Q: What does DFT-r2SCAN give for tetragonal ordered Ba0.5Sr0.5HfO3 [P4/mmm] (uniaxial strain ∥ [110]: +2%) (remark: doubtful)?
A: The hole mass (harmonic mean over directions) is 1.278 m_e.

Task: estimate the GLLB-SC result for trigonal CdS6Zn5 [P3m1] (+3% (0001) biaxial strain).
Answer: hole mass (harmonic mean over directions) 0.540 m_e